First-principles data

Q: What does PET-OMAD-S+D3(BJ) (machine-learned potential) give for BiSb₃Te₆ (Cm)?
A: The highest Gamma-point phonon wavenumber of the calculated cell is 167.6 1/cm and the mixing energy relative to Bi₂Te₃ and Sb₂Te₃ in the R3m structure is 0.051 meV/atom.

Task: estimate the r²SCAN result for ordered Cs₀.₂₅Rb₀.₂₅Li₀.₅Br₀.₅Cl₀.₅ (Amm2).
Answer: highest Gamma-point phonon wavenumber of the calculated cell 351.1 1/cm